With DFT (r2SCAN), we obtain for Zr₂AlN [Cmcm, #63] an E_f of -1.2 eV/atom. With DFT (r2SCAN), we obtain for Sc₄GeS₃ [I4/mmm, #139] an E_f of -1.9 eV/atom. With DFT (r2SCAN), we obtain for LaHo₂S₄ [Cmcm, #63] an E_f of -2.4 eV/atom. Calculations on La5Os2O12 [C2/m] with DFT (r2SCAN) yield an E_f of -2.9 eV/atom. Calculations on LiCaPd [Pnma, #62] with DFT (r2SCAN) yield an E_f of -0.5 eV/atom. Calculations on TcZnSn₄ [I4/mcm, #140] with DFT (r2SCAN) yield an E_f of 0.0 eV/atom. Calculations on MgV₃O₈ [P2₁/c, #14] with r²SCAN+U yield an E_f of -2.5 eV/atom. With hybrid DFT (HSE06), we obtain for magnesite (MgCO₃) [R-3c, #167] an E_f of -2.1 eV/atom. Experiment gives it a formation enthalpy of -1095.8 kJ/mol (298 K). Calculations on Sr₂Cu(SeO₃)₃ [P-1, #2] with r²SCAN+U yield an E_f of -1.7 eV/atom. Calculations on Ba₃Lu₄O₉ [R32, #155] with r²SCAN0 yield an E_f of -3.5 eV/atom. With r²SCAN+U, we obtain for Ba2VO4 [P21/c] an E_f of -3.0 eV/atom. With DFT (r2SCAN), we obtain for MoNi₅Cu₂ [I4/mmm, #139] an E_f of 0.0 eV/atom.